DFT results

Crystal & Symmetry & Case & Theory & Remark & Result \\
\hline
SrBiSe2F & - & sheet & DFT-HSE06 & doubtful: the cell's symmetry or starting geometry may have kept it from a lower structure & electron affinity (EA) 4.28 eV \\
HfZrN (hafnium zirconium nitride) & P3m1 & (11-20) surface plane, d_slab = 14.5 Å & DFT-r2SCAN & - & WF 3.06 eV \\